According to DFT-HSE06, Cu3Ga8Ge4 in C2 (remark: doubtful: it includes the strain energy of another functional's geometry) has an alloy formation enthalpy from the P3121 parent compounds CuGe4 and CuGa4 of -38.70 meV atom⁻¹.